DFT results

[r2SCAN on HSE06 geometries] α-Al2O3 (R-3c), C on Al's site next to interstitial O, charge 0, spin 1/2, about C1 symmetry, nucleus: O with 4 Al at 1.82 to 2.08 Å, 2.23 Å from the atom with the most spin (remark: this charge is never the stable one; in a test radical the isotropic part was over 25% off the all-electron value): ¹⁷O Fermi contact term = -26.1 MHz, ¹⁷O dipolar hyperfine coupling T (A∥ = a_iso + 2T) = -10.8 MHz
[rev-vdW-DF2] pristine (100) face of TiN, ordered monolayer of the carboxylic acid C13H26O2 (R-COOH → RCOO* + ½ H2, R = dodecyl), 4.48 molecules per nm², 2 per cell (remark: this kind of calculation missed its lab check; such tilts were far too large): average chain tilt angle with respect to the surface normal = 37 °
[dielectric-dependent range-separated hybrid r2SCAN] vacancy of Se beside a vacancy of Se across the layer in free-standing monolayer GeSe (puckered) (remark: the same atoms are lower as another defect; such values missed their lab check): transition level ε(1+/0) measured from the VBM = 0.50 eV, transition level ε(1+/0) measured down from the CBM = 2.15 eV, (+1/0) charge transition level relative to the vacuum level = -5.01 eV, transition level ε(0/1-) measured from the VBM = 1.70 eV, transition level ε(0/1-) measured down from the CBM = 0.95 eV, (0/-1) charge transition level relative to the vacuum level = -3.81 eV
[r2SCAN + Landauer transport] asymmetric 46.4° grain boundary (12 -11 5)/(16 -3 -5) (Σ29) in CsCl-type NiAl (remark: this method missed its lab check on pure metals' clean boundaries; may not be converged): area-specific resistance = 0.665 fΩ m², ⟨R⟩ for electrons impinging from the (12 -11 5) grain = 42.1 %, ⟨R⟩ for electrons impinging from the (16 -3 -5) grain = 39.0 %, Landauer conductance per unit area = 0.6100 ×10¹⁵ S/m²
[PBE0-D3(BJ) on r2SCAN+rVV10 geometries] Y2O3 (amorphous), reaction Y-O + H2O → Y-OH + H-O of one molecule with one Y-O bond, at one 2.49 Å bond picked as typical, with the attacked Y bonded to 5 O, and the leaving O to 4 Y at angles of 102°, 114° and 115° to the bond (remark: the same calculation in r2SCAN+rVV10 missed its lab check on reaction energies; a learned potential made the glass; other bonds change too; the search is unsure in glasses with a metal; the molecule falls apart with no barrier; the attacked bond doesn't fully break): reaction energy relative to the gas-phase molecule and the pristine glass (negative = exothermic) = 0.42 eV
[transition-state theory on rev-vdW-DF2//r2SCAN+rVV10] amorphous Si3N4, surface groups: 4.3 NH2/nm² + 4.3 NH/nm², reaction N-H* + SiH(NMe2)3 → N-Si(NMe2)3* + H2 (SiH(NMe2)3 = tris(dimethylamino)silane), 1.16 nm² cell, gas at 10 Pa (remark: this method missed its lab check on sticking probabilities; its edge-sharing tetrahedra may be unusually reactive; one patch of a glass that a learned potential made; the adsorbed and transition states count from slightly different forms of the surface; the slab has a lower form; with estimated vibrations): common logarithm of the forward reaction rate coefficient (per second, from the adsorbed state) at 250 °C = -4.9
[r2SCAN+rVV10] otherwise clean Si(001)-2×1 under −3.0% in-plane strain, reaction PH2* → PH* + H* (decomposition of an adsorbed fragment; the group's H moves to a surface Si atom that is two bonds from its site, and its P atom bonds to a surface Si atom that is two bonds from its site) at the two atoms of one dimer (Si-PH2 and Si-H), 2.22 nm² cell (remark: a bare dimer is flat rather than buckled in some state): bond distance of the new H-Si bond in the product state = 1.49 angstrom, bond distance of the new P-Si bond in the product state = 2.37 angstrom
[r2SCAN with half a core hole] amorphous indium gallium zinc oxide with an atomic ratio of In:Ga:Zn = 1:2:1, O atom (neighbours Ga at 1.85 Å (which has 4 O), Zn at 1.90 Å (4 O), Zn at 1.97 Å (5 O)), defect-free, quenched sample 3, 1 eV broadening, energy scale calibrated to ZnO's measured peak (remark: such values missed their lab check; a learned potential made the glass): O K-edge absorption onset at a cross section of 0.25 Mb = 532.11 eV, absorption-weighted mean photon energy ⟨E⟩ at the O K edge from 528 to 548 eV = 538.88 eV, O K-edge XAS peak position (1st of 2 peaks) = 534.9 eV, E_peak (O K-edge XAS, 2nd of 2 peaks) = 539.9 eV